Simulation summary

PBE+D3(BJ) predicts that Bi2InSbTe6 (space group Cm) has a mean interlayer distance of 9.976 angstrom.
DFT (LDA) gives Ge substituting for Al in CuGaAl4O8 (space group F-43m) (1 in 8) an average DOS within approximately ±0.4 eV of the Fermi level of 0.070 states/eV per atom.